First-principles data

| Formula | Theory | Remark | E_segr vs the same defect in bulk NiSi (<0 = bound) [eV] |
|---|---|---|---|
| diffusion of the pair of substitutional S and a vacancy on Ni sites along the (111) twin boundary in MnP-type NiSi | r2SCAN | not checked against measurements | -1.22 |